Calculated properties

Calculations on the O self-interstitial (O_i) in monoclinic ZrO2 (charge +1, spin 1/2, about C1 symmetry, nucleus: Zr with 8 O at 2.10 to 2.30 Å, 2.19 Å from the atom with the most spin) with hybrid DFT (HSE06) (remark: this charge is never the stable one; the isotropic part lacks core polarization) yield an axial hyperfine parameter b of ⁹¹Zr (defined by A∥ = a + 2b) of -0.28 MHz.